* B2 ScRu (Pm-3m): DFT (r2SCAN) density of states within about 0.4 eV of the Fermi level 0.869 states/eV per atom, shear modulus (Hill average) 57.38 GPa, Young's modulus (Hill average) 152.9 GPa, elastic constant C11 262.4 GPa, elastic constant C12 96.40 GPa, elastic constant C44 44.64 GPa [measured: Young's modulus 155 GPa (B2)]
* HgMgTe2 (I-42d): hybrid DFT (HSE06) calculated smallest direct gap 1.576 eV, hole mass (harmonic mean over directions) 0.268 m_e, shear modulus (Hill average) 14.29 GPa, Young's modulus (Hill average) 38.15 GPa, elastic constant C11 49.75 GPa, elastic constant C12 32.50 GPa
* CaPtSi3 (I4mm): r2SCAN+SOC volume 17.5 Å³ per atom
* BaCa3O4 (P4/mmm): hybrid DFT (HSE06) lowest optical phonon at the zone centre (negative if imaginary) -179.1 cm⁻¹